DFT results

Within TASK, an O vacancy with Mg in place of Hf beside it near the interface of amorphous HfO2 on amorphous In2O3 (0.6 Å deep in a-In2O3, measured from interface 1) (remark: one site in one model; a metastable level in HSE06; the glass itself may hold the carrier; the same calculation in HSE06 missed its lab check) is found to have a (-1/-2) charge transition level above the a-In2O3 VBM of 1.62 eV.